DFT results

Within HSEsol, Ba2TiSnO6 [P4/mmm] is found to have a computed band-gap energy of 3.29 eV.
CuGeAl2Se5 [P3m1] was studied in DFT-LDA, where its near-Fermi-level density of states (DOS, window half-width ≈ 0.2 eV) equals 0.394 states/eV per atom.
Within HSE06@PBE, monoclinic Mg3Zn2Cd3Te8 [Pm, No. 6] is found to have a computed band-gap energy of 1.90 eV.
Within PET-OMAD-S+D3(BJ) (machine-learned potential), orthorhombic Ga3AlAs3P [Amm2, No. 38] is found to have a volume of 21.5 Å³ per atom.
Within GGA-PBE, monoclinic Ag2CoSnO4 [C2/m, No. 12] (collinear AFM, moments changing sign from one (001) plane to the next) (remark: doubtful) is found to have a near-Fermi-level density of states (DOS, window half-width ≈ 0.4 eV) of 0.246 states/eV per atom.
Within GGA-PBEsol, monoclinic SnCuSi2O6 [C2/c, No. 15] is found to have a net magnetization of 0.10 Bohr magnetons per atom.
Within GGA-PBE, Sc2AlN3 [C2/m] is found to have a computed band-gap energy of 0.44 eV.
Within GGA-PBEsol, NbP [I41md] is found to have a lattice parameter along the a axis of 3.319 Å, a c lattice constant of 11.29 Å, a ρ of 6.618 g/cm^3, an average distance from each atom to its closest neighbor of 2.518 Å, a smallest first-neighbour distance of phosphorus of 2.518 Å and a distance from phosphorus to the furthest atom in its first coordination sphere of 2.524 Å. Experimentally, NbP (I41md) has a = 3.334, c = 11.378 Å (β, NbAs type) and a density of 6.5 g/cm³ (tetragonal, 298 K).